Al$_2$InN$_3$ (space group P3m1, no. 156) / DFT (r2SCAN) / min. optical phonon freq. at Γ (imag. as negative): 112.0 cm^-1 / orientation-averaged phonon thermal conductivity at 300 K: 85.33 W/(m·K) / lattice thermal conductivity perpendicular to the c axis at 300 K: 104.4 W/(m·K) / lattice thermal conductivity parallel to c (300 K): 47.12 W/(m·K) / isotropic average of the lattice thermal conductivity tensor at 300 K in the absence of isotopic disorder: 85.87 W/(m·K)
RbHI$_2$ (space group I4/mcm, no. 140), lattice fixed to that of CsHI$_2$ / DFT-PBEsol / min. optical phonon freq. at Γ (imag. as negative): 21.45 cm^-1 / average ε$_∞$: 3.231 / direction-averaged n(0): 1.797 / Δn (n$_e$ − n$_o$): -0.267
AgMg2GaS4 (space group I-42m) / PET-OMat-S (machine-learned potential) / min. optical phonon freq. at Γ (imag. as negative): 56.06 cm^-1 / orientation-averaged phonon thermal conductivity at 300 K: 3.013 W/(m·K) / lattice thermal conductivity perpendicular to the c axis at 300 K: 3.138 W/(m·K) / lattice thermal conductivity parallel to c (300 K): 2.763 W/(m·K) / isotropic average of the lattice thermal conductivity tensor at 300 K in the absence of isotopic disorder: 3.044 W/(m·K)
Pd$_2$Pt (space group Cmcm, no. 63) / hybrid DFT (HSE06) / min. optical phonon freq. at Γ (imag. as negative): 105.4 cm^-1
Ir$_2$TiCaGe (space group I$\bar{4}$m2, no. 119) / HISS / min. optical phonon freq. at Γ (imag. as negative): 118.1 cm^-1
AlSc$_2$N$_3$ (space group C2/c, no. 15) / DFT (r2SCAN) / min. optical phonon freq. at Γ (imag. as negative): 20.38 cm^-1
CuAl2-type CuIn$_2$ / DFT (r2SCAN) / min. optical phonon freq. at Γ (imag. as negative): 69.51 cm^-1
InPO$_4$ (space group I4$_1$/amd, no. 141) / DFT (r2SCAN) / min. optical phonon freq. at Γ (imag. as negative): 108.2 cm^-1 / orientation-averaged phonon thermal conductivity at 300 K: 7.822 W/(m·K) / lattice thermal conductivity perpendicular to the c axis at 300 K: 7.020 W/(m·K) / lattice thermal conductivity parallel to c (300 K): 9.425 W/(m·K) / isotropic average of the lattice thermal conductivity tensor at 300 K in the absence of isotopic disorder: 7.834 W/(m·K)
NiRu$_5$ (space group P4/mmm, no. 123), lattice fixed to that of Fe$_5$Ni / hybrid DFT (HSE06) / min. optical phonon freq. at Γ (imag. as negative): 106.3 cm^-1
NbSnPb$_2$O$_6$ (space group R3m, no. 160) / DFT (r2SCAN) / min. optical phonon freq. at Γ (imag. as negative): -61.77 cm^-1
ZnPdPtSr (space group R3m, no. 160) / MACE-MPA-0 (machine-learned potential) / min. optical phonon freq. at Γ (imag. as negative): 68.36 cm^-1
Ga3BP3As (space group Amm2), on the lattice of Ga3BP3Sb / DFT (r2SCAN) / min. optical phonon freq. at Γ (imag. as negative): 90.26 cm^-1
1T-PdSe2 (space group P-3m1) / HISS / min. optical phonon freq. at Γ (imag. as negative): 162.6 cm^-1
WC-type RuB, (11$\bar{2}$0) plane strained biaxially by +2.4% / rev-vdW-DF2 / min. optical phonon freq. at Γ (imag. as negative): 483.3 cm^-1
SiGe$_7$ (space group P$\bar{4}$m2, no. 115), -3% uniaxial deformation along [110], cell otherwise fixed / GFN1-xTB (tight binding) / min. optical phonon freq. at Γ (imag. as negative): 48.53 cm^-1
TaIr (space group Pnma) / DFT-PBEsol / min. optical phonon freq. at Γ (imag. as negative): 80.64 cm^-1 / total EPC strength λ: 0.380 / electron mean free path λ (300 K): 4.449 nm